Crystal; System; Theory; Remark; Result
surface reaction CH3C(CH2)CH2(ads) → tmm(ads) + H(ads) on Ru(10-11); tmm: trimethylenemethane; optB88-vdW//rev-vdW-DF2; not checked against measurements; energy change of the surface reaction, each species adsorbed on its own -0.42 eV
surface reaction Si3H8_ads → SiH3SiH2SiH2_ads + H_ads on CoSi(100), Co/Si termination; -; rev-vdW-DF2; "not checked against measurements; an adsorbate has partly split"; energy change of the surface reaction, each species adsorbed on its own -0.32 eV
Langmuir–Hinshelwood step cyclo[CH(O)CHCHCHCHCH](a) + O(a) → cyclo[CCHCH(O)CHCHCH](a) + OH(a) over Mo(321); -; r2SCAN+rVV10//rev-vdW-DF2; not checked against measurements; energy change of the surface reaction, each species adsorbed on its own 0.73 eV
methylated amorphous SiO2 (a model of SiOCH), with 2.8 Si-CH3 and 1.4 OH per nm², carrying the product of O-H* + Ru(EtCp)(dmpd) → O-Ru(EtCp)* + Hdmpd; reaction Ru(EtCp)* + H2 → RuH* + EtCpH, 1.45 nm² cell; optB88-vdW//r2SCAN+rVV10; "not checked against measurements; one patch of a glass that a learned potential made; the precursor's own reaction is doubtful; the slab may have a lower form"; reaction energy from the separated reactants to the separated products, with the surface annealed 3.31 eV
reaction Hhfac* → hfac* + H* on Ir(211); Hhfac: hexafluoroacetylacetone (enol), hfac: hexafluoroacetylacetonate; RPBE//rev-vdW-DF2; not checked against measurements; energy change of the surface reaction, each species adsorbed on its own -0.55 eV
reaction W(N(CH3)2)2* → W(N(CH3)2)* + N(CH3)2* on Si-terminated tetragonal WSi2(112); -; rev-vdW-DF2; this method puts whole depositions too far uphill; energy change of the surface reaction, each species adsorbed on its own -0.02 eV
clean (100)-oriented TiN surface; "reaction [C6H6N]* + HfCl4 → Cl* + [C6H6N]HfCl3 at a full inhibitor layer of aniline (bound by aniline → C6H6N* + ½ H2; 4.5 per nm²), 1.78 nm² cell"; rev-vdW-DF2//r2SCAN+rVV10; "not checked against measurements; in the adsorbed product the ligand only bridges to the surface; other bonds change too"; adsorbed-product state energy with respect to the isolated reactants 0.68 eV
hydroxylated m-ZrO2(-111) with 4.5 × 10¹⁴ bridging OH/cm²; "reaction O-H* + HfCl4 → O-HfCl3* + HCl at a full inhibitor layer of aniline (bound by aniline + OH* → C6H6N* + H2O; 2.3 per nm²), less one molecule per cell,, 1.33 nm² cell"; optB88-vdW//r2SCAN+rVV10; "not checked against measurements; the separated products may be too high"; reaction energy between isolated reactants and isolated products -1.66 eV
elementary step CH3N(CH)N* + * → CH3NN* + CH* on Pt(111); -; rev-vdW-DF2; not checked against measurements; energy change of the surface reaction, each species adsorbed on its own -0.78 eV
the reaction N2* → 2 N* on Al-terminated γ-TiAl(110); -; r2SCAN+rVV10//rev-vdW-DF2; "not checked against measurements; the slab's lower magnetic state isn't used"; energy change of the surface reaction, each species adsorbed on its own -3.25 eV
mono-H-terminated Si(111), one H per top-layer Si; "etch step (*Si)2SiF2 + F2(g) → (*Si)SiF3 + *SiF (F2 breaking the Si-Si back bond; once the site has reacted with 1 HF), 1.15 nm² cell"; HSE06-D3(BJ)//r2SCAN+rVV10; "not checked against measurements; a ligand bridges two atoms, which the equation doesn't show; other bonds change too"; product energy with respect to the separated reactants -5.65 eV
CH3CHNC(CH3)NC(CH2)CH3(ads) → CH3C(CH2)NC(CH3)NCCH3(ads) + H(ads) on Ni-terminated δ-Ni2Si(100) (axes b < a < c); -; rev-vdW-DF2; not checked against measurements; energy change of the surface reaction, each species adsorbed on its own 0.54 eV
bare W(110); "reaction [O]* + Mo(CO)6 → [O]Mo(CO)5* + CO at a full inhibitor layer of CF3COOH (bound by CF3COOH → C2OF3* + O* + ½ H2; 3.4 per nm²), less one molecule per cell,, 1.48 nm² cell"; optB88-vdW//r2SCAN+rVV10; not checked against measurements; reaction energy between isolated reactants and isolated products -0.06 eV
dissociation of adsorbed CH3NCH into adsorbed CH3N and CH on Si-terminated hexagonal MoSi2(10-11); -; RPBE//rev-vdW-DF2; not checked against measurements; energy change of the surface reaction, each species adsorbed on its own -0.37 eV
decomposition of adsorbed COOH to adsorbed CO and adsorbed OH on Al/Ir-terminated IrAl(110); -; optB88-vdW//rev-vdW-DF2; not checked against measurements; energy change of the surface reaction, each species adsorbed on its own -0.87 eV
surface step SiH3OC(CH3)(CHC(CH3)(O))* → SiH2OC(CH3)(CHC(CH3)(O))* + H* on the Cu(111) surface; -; r2SCAN+rVV10//rev-vdW-DF2; "not checked against measurements; a lower, chelated state may have been missed"; energy change of the surface reaction, each species adsorbed on its own -0.59 eV
reaction Rh(hfac)* → Rh* + hfac* on Rh(211); hfac: hexafluoroacetylacetonate; optB88-vdW//rev-vdW-DF2; this method puts whole depositions too far uphill; energy change of the surface reaction, each species adsorbed on its own 0.06 eV
reaction cyclo[CH2CH2CHCHCH]* → CpH* + H* on Si-terminated IrSi(011) (axes b < a < c); -; rev-vdW-DF2; not checked against measurements; energy change of the surface reaction, each species adsorbed on its own 0.08 eV
reaction Ni(Me-amd)2* → Ni(Me-amd)* + Me-amd* on Al/Ni-terminated NiAl(110); Me-amd: N,N'-dimethylacetamidinate; r2SCAN+rVV10//rev-vdW-DF2; this method puts whole depositions too far uphill; energy change of the surface reaction, each species adsorbed on its own 0.05 eV
SiF2CH3* → SiFCH3* + F* on the Si-terminated TaSi2(10-12) surface; -; r2SCAN+rVV10//rev-vdW-DF2; not checked against measurements; energy change of the surface reaction, each species adsorbed on its own 0.38 eV
surface reaction MoO(NH2)(ads) → MoO(NH)(ads) + H(ads) on the Mo/N-terminated (001) plane of β-Mo2N; -; rev-vdW-DF2; this method puts whole depositions too far uphill; energy change of the surface reaction, each species adsorbed on its own -0.01 eV
the reaction H2O* → OH* + H* on Si-terminated C49-TiSi2(021) (axes a < c < b); -; r2SCAN+rVV10//rev-vdW-DF2; not checked against measurements; energy change of the surface reaction, each species adsorbed on its own -1.53 eV
amorphous Si3N4 with 4.3 NH2 and 4.3 NH per nm²; "reaction RuO4 → RuO4* (in which the surface's Si-N bond parts) at a full inhibitor layer of benzenethiol (bound by PhSH + NH2* → C6H5S* + NH3; 3.4 per nm²), less one molecule per cell,, 1.16 nm² cell"; optB88-vdW//r2SCAN+rVV10; "not checked against measurements; its edge-sharing tetrahedra may be unusually reactive; one patch of a glass that a learned potential made; other bonds change too; the slab has a lower form"; adsorbed-product state energy with respect to the isolated reactants 0.68 eV
reaction Ni(CH3N(CH2)CH2CH2N(CH3)CH3)Cl2* → NiCl2* + CH3N(CH2)CH2CH2N(CH3)CH3* on Ni/Si-terminated NiSi(111); -; rev-vdW-DF2; this method puts whole depositions too far uphill; energy change of the surface reaction, each species adsorbed on its own -0.26 eV
porous organosilicate glass (SiCOH) with a CH3:Si ratio of 2:3 (Si27C18O45H54 model); reaction Si-O + HCl → Si-Cl + H-O of one molecule with one Si-O bond, mean over 3 typical bonds; PBE0-D3(BJ) on r2SCAN+rVV10 geometries; "the same calculation in r2SCAN+rVV10 missed its lab check on reaction energies; the glass is a bond-switching model"; net reaction energy E_rxn (reference: molecule in vacuum and empty glass matrix, negative values favorable) 0.45 eV
4H-SiC(0001), with one OH on each top Si atom; reaction O-H* + Hf(NMe2)4 → O-Hf(NMe2)3* + HNMe2 (first ligand exchange), 0.98 nm² cell; ωB97M-V//r2SCAN+rVV10; "not checked against measurements; on the hexagonally stacked one of this polytype's two terraces; other bonds change too"; "energy of the separated products relative to the separated reactants -2.59 eV; E(adsorbed products) − E(separated reactants), before desorption -2.14 eV"
bare amorphous InGaZnO4; "reaction Hf(NMe2)3* → Hf(NMe2)2* + NMe2* (further dissociation; following Hf(NMe2)4 → Hf(NMe2)3* + NMe2*; the grafted Hf is bonded to two O of the surface), 1.16 nm² cell"; HSE06-D3(BJ)//r2SCAN+rVV10; "not checked against measurements; one patch of a glass that a learned potential made; the initial surface has a lower form"; ΔE to the best-site product found -1.23 eV
P2O5-SiO2 glass with an atomic ratio Si:P of 8:1 (model composition Si32P4O74); reaction Si-O + NH3 → Si-NH2 + H-O of one molecule with one Si-O bond, lowest found in a search over such bonds; rev-vdW-DF2 on r2SCAN+rVV10 geometries; "the same calculation in r2SCAN+rVV10 missed its lab check on reaction energies; the glass is a bond-switching model"; net reaction energy E_rxn (reference: molecule in vacuum and empty glass matrix, negative values favorable) -0.30 eV
SiCl4* → SiCl3* + Cl* on the Si-terminated Mo5Si3(110) surface; -; RPBE//rev-vdW-DF2; not checked against measurements; energy change of the surface reaction, each species adsorbed on its own -0.87 eV
bare Co(0001); "reaction [C6H17N2Si]* + Ru(EtCp)2 → EtCp* + [C6H17N2Si]Ru(EtCp)* (Ru(EtCp)2 = bis(ethylcyclopentadienyl)ruthenium) at a full inhibitor layer of bis(dimethylamino)dimethylsilane (bound by SiMe2(NMe2)2 → SiC6H17N2* + ½ H2; 0.7 per nm²), 1.47 nm² cell"; rev-vdW-DF2//r2SCAN+rVV10; not checked against measurements; adsorbed-product state energy with respect to the isolated reactants 0.11 eV
amorphous HfO2 with 6.7×10¹⁴ OH/cm²; reaction O-H* + AlMe2(OiPr) → O-AlMe2* + iPrOH (AlMe2(OiPr) = isopropoxodimethylaluminium), 1.19 nm² cell; r2SCAN+rVV10; "not checked against measurements; one patch of a glass that a learned potential made"; "adsorbed-product state energy with respect to the isolated reactants -2.29 eV; reaction energy between isolated reactants and isolated products -1.69 eV; energy required to desorb the gaseous product 0.60 eV"
amorphous Ta2O5 with 4.7×10¹⁴ OH/cm²; "reaction O-H* + MoO2Cl2 → O-MoO2Cl* + HCl at a full inhibitor layer of acetic acid (bound by AcOH + OH* → C2H3O2* + H2O; 3.9 per nm²), less one molecule per cell,, 1.27 nm² cell"; ωB97M-V//r2SCAN+rVV10; "not checked against measurements; one patch of a glass that a learned potential made; other bonds change too; the slab has a lower form"; "adsorbed-product state energy with respect to the isolated reactants -1.06 eV; reaction energy between isolated reactants and isolated products -0.67 eV"